interfacial Al at coincident Ru(0001)/3C-SiC(111) (Si-terminated), one solute per 0.76 nm² of interface, lattice-matched at 4:3 surface cells with a 30° twist, mismatch strain of 1.4% and 1.4% taken up by SiC
functional: r2SCAN
remark: not checked against measurements; an idealized interface, with no sites tried inside the SiC; a lower, rearranged form on a fracture surface isn't counted; includes a transfer of charge that parted faces wouldn't have
surface segregation energy E_seg^surf relative to substitution in bulk Ru, solute on the SiC fracture surface (negative if bound): -0.57 eV

Zn at the coincidence interface of Ru(0001) with N-terminated WC-type TaN(0001), one solute atom per 1.01 nm², matched at 16:13 surface cells, rotated by 13.9°, TaN strained by 2.2% and 2.2%
functional: r2SCAN
remark: not checked against measurements; an idealized interface, with no sites tried inside the TaN; the fracture surfaces are metastable
surface segregation energy E_seg^surf relative to substitution in bulk Ru, solute on the TaN fracture surface (negative if bound): -0.67 eV